Task: estimate the r²SCAN result for ZnCoTi4 [P4/mmm].
Answer: Ti 3d PDOS at E_F (states/eV/Ti atom) 0.57, Co 3d PDOS at E_F (states/eV/Co atom) 0.21 and Zn 3d PDOS at E_F (states/eV/Zn atom) 0.011

Q: What does r²SCAN+U give for UInCaCl6 [P-31c]?
A: The net magnetic moment μ is 0.33 Bohr magnetons per atom.

Task: estimate the HSE06 result for C8H22I6N2 [P-1].
Answer: calculated bandgap 2.24 eV

Q: What does r²SCAN give for Na4SrSi3O9 [R32]?
A: The electron eff. mass (ab plane) is 0.48 mₑ and the conduction-band effective mass along c is 0.47 mₑ.